Simulation summary

Ta-substituted anatase TiO2 with 4 of the Ti atoms replaced and 1 removed in every 16 formula units, most stable configuration found, cell and ions fully relaxed, P-4m2 symmetry | r2SCAN+rVV10 (remark: not checked against measurements) | CN_eff(Ta): 5.5 | maximum Ta displacement from the ideal position: 0.16 Å | maximum O displacement from the ideal position: 0.30 Å
monoclinic (P21/c) ZrO2 with Ta on 12.5% of the cation sites and N on 6.25% of the anion sites, stress-free, one quasi-random Zr28Ta4O60N4 cell | r2SCAN+rVV10 | CN_eff(Ta): 6.6 | mean bond length around Ta: 2.072 Å | CN_eff(Zr): 6.7 | mean bond length around Zr: 2.142 Å | CN_eff(O): 3.4 | mean bond length around O: 2.133 Å
Zn/Ta-substituted SrTiO3 in the perovskite structure (1 Ti-site Zn and 2 Ti-site Ta per 4 f.u.), lowest-energy configuration found, zero stress, space group P1 | r2SCAN+rVV10 (remark: not checked against measurements) | CN_eff(Ta): 5.9 | maximum Ta displacement from the ideal position: 0.01 Å | mean bond distance around Ti: 1.970 Å | shortest bond distance involving titanium: 1.956 Å | CN_eff(Ti): 6 | maximum Ti displacement from the ideal position: 0.01 Å
polar orthorhombic (Pca21) HfO2 with Ta on 3.12% of the cation sites and N on 1.56% of the anion sites, stress-free, one quasi-random Hf31TaO63N cell | r2SCAN+rVV10 | CN_eff(Ta): 6.5 | mean bond length around Ta: 2.058 Å | CN_eff(Hf): 6.8 | mean bond length around Hf: 2.132 Å | CN_eff(O): 3.4 | mean bond length around O: 2.129 Å
polar Pca2₁ Hf0.5Zr0.5O2 with cation-site fractions of 3.12% Ga and 3.12% Ta, zero stress, one Hf15Zr15GaTaO64 special quasirandom structure (SQS) | r2SCAN+rVV10 | CN_eff(Ta): 6.5 | mean bond length around Ta: 2.043 Å | CN_eff(O): 3.4 | mean bond length around O: 2.128 Å
tetragonal polymorph of Hf0.5Zr0.5O2 (P42/nmc) with 3.12% of its cation sites taken by Gd and 3.12% by Ta, zero stress, one Hf15Zr15GdTaO64 special quasirandom structure (SQS) | r2SCAN+rVV10 | CN_eff(Ta): 4.6 | mean bond length around Ta: 1.948 Å | CN_eff(O): 3.3 | mean bond length around O: 2.142 Å
antipolar orthorhombic HfO2 (space group Pbca) in which tantalum substitutes for 6.25% of the cations and nitrogen for 3.12% of the anions, zero stress, one Hf30Ta2O62N2 special quasirandom structure (SQS) | r2SCAN+rVV10 | CN_eff(Ta): 6.8 | mean bond length around Ta: 2.066 Å | CN_eff(Hf): 6.9 | mean bond length around Hf: 2.135 Å | CN_eff(N): 3.8 | mean bond length around N: 2.103 Å
tetragonal (P42/nmc) Hf0.5Zr0.5O2 with Ga on 12.5% of the cation sites and Ta on 12.5% of the cation sites, stress-free, one quasi-random Hf12Zr12Ga4Ta4O64 cell | r2SCAN+rVV10 | CN_eff(Ta): 5.9 | mean bond length around Ta: 2.008 Å | CN_eff(O): 3.0 | mean bond length around O: 2.079 Å
Hf0.5Zr0.5O2 with the monoclinic P21/c structure and dual cation substitution by Lu (6.25%) and Ta (6.25%), zero stress, one Hf14Zr14Lu2Ta2O64 special quasirandom structure (SQS) | r2SCAN+rVV10 | CN_eff(Ta): 6.6 | mean bond length around Ta: 2.045 Å | CN_eff(O): 3.4 | mean bond length around O: 2.131 Å
rutile TiO2 with 1 Al for Ti and 1 Ta for Ti in 16 formula units, lowest arrangement found, stress-free, space group Fmmm | r2SCAN+rVV10 (remark: not checked against measurements) | CN_eff(Ta): 6 | maximum Ta displacement from the ideal position: 0.00 Å | mean bond distance around Al: 1.911 Å | shortest bond distance involving aluminum: 1.903 Å | CN_eff(Al): 6 | maximum Al displacement from the ideal position: 0.00 Å
rutile cell of 8 TiO2 formula units in which 4 In and 4 Ta occupy Ti sites, most stable configuration found, cell and ions fully relaxed, P-421m symmetry | r2SCAN+rVV10 (remark: not checked against measurements) | CN_eff(Ta): 5.9 | maximum Ta displacement from the ideal position: 0.02 Å | maximum O displacement from the ideal position: 0.16 Å
KTaO3 in its perovskite form, P4mm phase, (001) film, biaxial strain of -3% | r2SCAN+rVV10 (remark: not checked against measurements; functionals give different space groups) | CN_eff(Ta): 5.5 | maximum Ta displacement from the ideal position: 0.19 Å | maximum O displacement from the ideal position: 0.01 Å